Calculated properties

SevenNet-l3i5 (machine-learned potential) gives SnGe4Te5 (Cm) a wavenumber of the lowest-lying optical phonon at the Brillouin zone centre (negative if imaginary) of 35.48 cm^-1.